Compound & Symmetry & System & Theory & Result & experimental value \\
\hline
Ti4CoAl3 & Cm & - & r²SCAN & shortest bond length from Al to its first coordination sphere 2.542 angstrom; maximum first-shell bond length around aluminum 3.262 angstrom & - \\
Ru2IrO6 & P-3m1 & - & SevenNet-l3i5 (machine-learned potential) & Voigt–Reuss–Hill shear modulus 86.34 GPa; VRH Young's modulus 234.3 GPa; elastic modulus C11 393.4 GPa; elastic modulus C12 216.8 GPa; elastic modulus C13 225.0 GPa; elastic modulus C33 340.3 GPa & - \\
cubic antiperovskite Sr3SnO & - & (001)-plane biaxial strain: -1% & r²SCAN & crystal density 4.896 g/cm^3; mean nearest-neighbor separation 2.770 angstrom; shortest bond length from Sn to its first coordination sphere 3.607 angstrom; maximum first-shell bond length around tin 3.636 angstrom; strain perpendicular to the (001) plane 0.548 % & unstrained Sr3SnO (perovskite type, Pm-3m): density 4.78 g/cm³ \\
hcp iron & - & [11-20], [1-100] shear strain component = +2.4% & r²SCAN & calculated band-gap energy 0.00 eV & unstrained Fe (phase not stated): band gap 0 eV (a metal, no gap) \\